[PET-OMat-S (machine-learned potential)] Sn5Ge4Pb3 (space group Cm): bulk elastic modulus = 36 GPa
[DFT-r2SCAN] HfZrN2O (space group I4mm): bulk elastic modulus = 165 GPa
[DFT-PBEsol] AlAs2Ga2P (space group Cm): bulk elastic modulus = 75 GPa
[Stillinger-Weber (force field)] Cd2Te7Zn5 (space group R3m): bulk elastic modulus = 50 GPa